First-principles data

Task: estimate the r²SCAN+rVV10 result for BaGeS3 (P21/c).
Answer: atomic volume 26.5 Å³/atom

Task: estimate the r2SCAN meta-GGA result for TiZn (P4/mmm, no. 123).
Answer: atomic volume 15.4 Å³/atom

Q: What does r2SCAN meta-GGA give for InAl₂N₃ (Cmc2₁, no. 36)?
A: The atomic volume is 11.9 Å³/atom.

Q: What does r2SCAN meta-GGA give for Mo₂Ni₆P₃ (Pmmn, no. 59)?
A: The atomic volume is 11.5 Å³/atom.

Task: estimate the r2SCAN meta-GGA result for LiPd₄Cd₈ (I4/mmm, no. 139).
Answer: atomic volume 19.6 Å³/atom

Q: What does r2SCAN meta-GGA give for BZT (Ba₃ZnTa₂O₉)?
A: The atomic volume is 13.7 Å³/atom.

Task: estimate the r2SCAN meta-GGA result for CoZn3 (I4/mmm).
Answer: atomic volume 12.7 Å³/atom

Task: estimate the r2SCAN meta-GGA result for TcCoGa (I4mm, no. 107).
Answer: atomic volume 12.7 Å³/atom